| formula | symmetry | case | theory | remark | result |
|---|---|---|---|---|---|
| HfZrN | P3m1 | (112̄0) surface plane, d_slab = 14.5 Å | DFT-r2SCAN | - | average nearest-neighbour interatomic distance 2.197 Å; film thickness measured between the outermost atomic centers 13.01 Å; shortest interatomic distance 2.066 Å |
| perovskite YGaO₃ | - | (001) surface plane, d_slab = 10.5 Å | DFT-HSE06 | - | average nearest-neighbour interatomic distance 2.009 Å; film thickness measured between the outermost atomic centers 9.566 Å; shortest interatomic distance 1.900 Å |
| NiCuSb₂ | P3̄m1 | (101̄0) surface plane, d_slab = 14.0 Å | DFT-r2SCAN | - | average nearest-neighbour interatomic distance 2.541 Å; film thickness measured between the outermost atomic centers 12.58 Å; shortest interatomic distance 2.487 Å |
| Au₅Ag₄Zn₄ | I4/m | (110) surface plane, d_slab = 21.3 Å | DFT-r2SCAN | - | average nearest-neighbour interatomic distance 2.673 Å; film thickness measured between the outermost atomic centers 20.82 Å; shortest interatomic distance 2.603 Å |
| La₂GaN₃ | C2/c | (001) surface plane, d_slab = 5.9 Å | DFT-HSE06 | - | average nearest-neighbour interatomic distance 2.071 Å; film thickness measured between the outermost atomic centers 4.851 Å; shortest interatomic distance 1.920 Å |
| gamma-MnO2 | C2/m | (001) surface, 10.5 Å film | DFT-HSE06 | not the ground state | average nearest-neighbour interatomic distance 1.845 Å; film thickness measured between the outermost atomic centers 10.56 Å; shortest interatomic distance 1.801 Å |
| WRu₅ | - | (101̄0) slab, thickness ≈ 8 Å, indexed as {11-20} in the underlying hexagonal cell, Cu substituted for the outermost Ru | DFT-PBEsol | - | average nearest-neighbour interatomic distance 2.576 Å; thickness between the outermost atoms 6.515 Å; dNN between a substituted site and the rest of the film 2.565 Å |
| Zr₆Ru₅Pd | Immm | (001) surface plane, d_slab = 20.7 Å | DFT-r2SCAN | - | average nearest-neighbour interatomic distance 2.770 Å; film thickness measured between the outermost atomic centers 18.69 Å; shortest interatomic distance 2.627 Å |
| IrPdGe | P4/nmm | (100) surface, 5.8 Å film | DFT-r2SCAN | - | average nearest-neighbour interatomic distance 2.453 Å; film thickness measured between the outermost atomic centers 4.090 Å; shortest interatomic distance 2.441 Å |
| Hf3Si | I4/mmm | (100) surface, 6.2 Å film | DFT-r2SCAN | - | average nearest-neighbour interatomic distance 2.890 Å; film thickness measured between the outermost atomic centers 4.232 Å; shortest interatomic distance 2.809 Å |
| Hf2NiCu3Ga2 | P3m1 | (11-20) surface, 8.2 Å film | DFT-r2SCAN | - | average nearest-neighbour interatomic distance 2.501 Å; film thickness measured between the outermost atomic centers 6.407 Å; shortest interatomic distance 2.351 Å |
| MgTaRh₂ | P4/mmm | (110) surface plane, d_slab = 8.6 Å | DFT-PBEsol | - | average nearest-neighbour interatomic distance 2.634 Å; film thickness measured between the outermost atomic centers 6.905 Å; shortest interatomic distance 2.524 Å |